When the reaction O-H* + PH2(tBu) → O-PH2* + isobutane (PH2(tBu) = (tert-butyl)phosphine) on a-Al2O3 slab with 7.2 surface OH per nm² (surface cell area 1.11 nm²) is calculated with r²SCAN+rVV10 (remark: one patch of a glass that a learned potential made; other bonds change too; the slab has a lower form), the length of the new P-O bond in the product is 1.61 Å. We ran GGA-PBEsol on Ir-site Zn impurity at the 60° dislocation (b = 1/2⟨110⟩) in cubic Ir (iridium) [Fm-3m] (b = 1/2⟨110⟩, line direction ⟨110⟩, slip plane (111), defect spacing of 8.1 Å along the line) and found that its bulk value of the shortest Zn bond length is 2.71 Å and its q_Löwdin(Zn), bulk is 1.04 e.